DFT results

Dy6CoTe2 [P-62m]
functional: r2SCAN+rVV10
first-neighbor distance r(Dy–Co): 2.76 angstrom
first-neighbor distance r(Dy–Te): 3.20 angstrom